Calculated properties

Formula & Symmetry & Theory & Result \\
\hline
Cs2Na & P42/mnm & r²SCAN & net magnetization 0.01 μB/atom \\
dysprosium diselenide & No. 129 & r²SCAN & ΔH$_{f}$ -1.80 eV atom⁻¹ \\